DFT results

## hydroxylated α-cristobalite SiO2(101) (single silanols, 4.9 OH/nm²), C atom (in C6H16NSi; bonded to 3 H and Si; one of 2 alike) of the adsorbed product of the step O-H* + SiMe3(NEt2) → O-SiMe2(NEt2)* + CH4, coverage 0.61 per nm²
r2SCAN on r2SCAN+rVV10 geometries results
remark: the product may have lower forms
Bader charge on C in the ground state: -0.78 e
net Bader charge of the core-ionized carbon atom, core-hole charge included: -1.43 e
Bader electron gain ΔN of the adsorbate in response to core ionization (overestimates the transferred charge): 0.08

## hydroxylated m-HfO2(-111) with terminal and bridging OH coverages of 2.3 and 2.3 nm⁻², C atom (bonded to 3 H and C; 1.9 Å above the adsorbate-free surface's top heavy atom) of intact adsorbed ZnEt2, coverage 0.76 per nm²
r2SCAN on r2SCAN+rVV10 geometries results
Bader charge on C in the ground state: 0.10 e
net Bader charge of the core-ionized carbon atom, core-hole charge included: -1.07 e
Bader electron gain ΔN of the adsorbate in response to core ionization (overestimates the transferred charge): 0.14

## clean C54 TiSi2(001) surface, C atom (bonded to 3 H and C) of intact adsorbed EtCOOH, coverage 0.64 per nm²
r2SCAN on r2SCAN+rVV10 geometries results
remark: the thin slab distorts; the surface is metastable, as it has a lower form; a bond of the surface opens
Bader charge on C in the ground state: 0.03 e
net Bader charge of the core-ionized carbon atom, core-hole charge included: -1.12 e
Bader electron gain ΔN of the adsorbate in response to core ionization (overestimates the transferred charge): 0.33

## pristine TiN (100) facet, C atom (in C8H10O2Ru; bonded to O and Ru; C-O 1.20 Å, C-Ru 1.84 Å) of the adsorbed product of the step Ru(dmbd)(CO)3 → Ru(dmbd)(CO)2* + CO* (dmbd = 2,3-dimethylbutadiene), coverage 0.86 per nm²
r2SCAN on r2SCAN+rVV10 geometries results
remark: the product may have lower forms
Bader charge on C in the ground state: 0.69 e
net Bader charge of the core-ionized carbon atom, core-hole charge included: 0.01 e
Bader electron gain ΔN of the adsorbate in response to core ionization (overestimates the transferred charge): 0.78

## Ru(0001), with a full layer of H in fcc hollows, C atom (in CHF2; bonded to H and 2 F, and to Ru of the surface) of reacted CF2 (turned into CHF2 (with H from the slab, on Ru)), coverage 0.99 per nm²
r2SCAN on r2SCAN+rVV10 geometries results
remark: other products may be lower
Bader charge on C in the ground state: 0.93 e
net Bader charge of the core-ionized carbon atom, core-hole charge included: 0.22 e
Bader electron gain ΔN of the adsorbate in response to core ionization (overestimates the transferred charge): 0.70

## Ir(111)-(2×2)-O (θ = 1/4, fcc sites), C atom (bonded to 2 H, and to 3 Ir of the surface) of intact adsorbed CH2, coverage 0.98 per nm²
r2SCAN on r2SCAN+rVV10 geometries results
remark: partly dissociated, with a bond stretched by over 18%; at best metastable, as a reacted form is lower
Bader charge on C in the ground state: -0.35 e
net Bader charge of the core-ionized carbon atom, core-hole charge included: -0.96 e
Bader electron gain ΔN of the adsorbate in response to core ionization (overestimates the transferred charge): 1.09

## 4H-SiC [P6_3mc], F_C, 4H polytype, charge -1, on the C site with 4 Si at 1.88 to 1.90 Å
DFT (r2SCAN) results
Bader effective charge of an individual C atom at a distance of 3.0 Å from the defect center: -2.66 e
Bader effective charge of an individual C atom at a distance of 3.1 Å from the defect center: -2.66 e
Bader effective charge of an individual C atom at a distance of 3.2 Å from the defect center: -2.81 e
Bader effective charge of an individual C atom at a distance of 3.3 Å from the defect center: -2.82 e
Bader effective charge of an individual Si atom at a distance of 3.3 Å from the defect center: 2.73 e
Bader effective charge of an individual Si atom at a distance of 4.3 Å from the defect center: 2.70 e

## bare m-ZrO2(-111) surface, C atom (bonded to 3 H and C; one of 2 alike) of intact adsorbed iPrOH, coverage 0.75 per nm²
r2SCAN on r2SCAN+rVV10 geometries results
Bader charge on C in the ground state: 0.01 e
net Bader charge of the core-ionized carbon atom, core-hole charge included: -1.10 e
Bader electron gain ΔN of the adsorbate in response to core ionization (overestimates the transferred charge): 0.10
spread of initial-state C 1s binding-energy shifts over like sites (maximum minus minimum): 0.12 eV